When YInSe3 (space group P3m1, trigonal) is calculated with r²SCAN+D3(BJ), the me* is 0.19 m_e. When Y3PdAg2 (space group P4/mmm, tetragonal) is calculated with DFT (LDA), the calculated bandgap energy is 0.0 eV. When Ag2ZnGeSe4 (space group I-4, tetragonal) is calculated with hybrid DFT (HSE06), the calculated maximum gap around the Fermi energy is 1.263 eV and the calculated HOMO-LUMO gap is 1.263 eV. When the Hf2Pt2GaBi (110) surface (space group I-42d, tetragonal) (6.7 Å thick film) is calculated with r²SCAN+D3(BJ)-ATM, the work function φ is 4.2 eV. We ran DFT (LDA) on the (11-20) surface of InAl3PAs3 (space group R3m) (10.1 Å film) and found that its electron affinity χ is 4.6 eV. We ran BEEF-vdW on molybdenum-site rhenium in V2MoAl (space group P4_2/mmc, tetragonal) (1 of 8 replaced) and found that its average DOS within approximately ±0.4 eV of the Fermi level is 1.160 states/eV per atom. When the TiTa2Mo6 (11-20) surface (space group P-31m, trigonal) (7.7 Å thick film) is calculated with DFT (r2SCAN), the surface energy σ is 3.1 J m-2. We ran rVV10 on Cr3CoTe8 (space group C2/m, monoclinic) and found that its E_form is -0.1 eV/atom. We ran DFT (r2SCAN) on the Ta4WMo5 (110) surface (space group P4/mmm, tetragonal) (4.5 Å thick film) and found that its surface energy σ is 3.0 J m-2. We ran DFT (r2SCAN) on calcium-site sodium in Ca2PdZn4Si3 (space group P-4m2, tetragonal) (1 of 8 replaced) and found that its substitution energy is 1.6 eV. We ran DFT (r2SCAN) on the ZrCoGe (010) surface (space group Pnma, orthorhombic) (9.7 Å thick film) and found that its surface energy σ is 2.3 J m-2. We ran hybrid DFT (HSE06) on MgCo (space group Fd-3m, cubic) and found that its average DOS within approximately ±0.4 eV of the Fermi level is 0.273 states/eV per atom, its spin polarization around the Fermi energy is 7.12 % and its maximum atom-resolved spin moment is 2.106 Bohr magnetons.